DFT results

When zirconium diphosphide (ZrP₂) (Pnma) is calculated with DFT-r2SCAN, the ε2^inter(3 eV) is 22 and the ε2^inter(5 eV) is 17.
When NbGaSi (Cmcm) is calculated with DFT-r2SCAN, the ε2^inter(0.5 eV) is 13, the ε2^inter(0.75 eV) is 10, the ε2^inter(1 eV) is 12, the ε2^inter(1.25 eV) is 19, the ε2^inter(1.5 eV) is 19 and the ε2^inter(2 eV) is 20.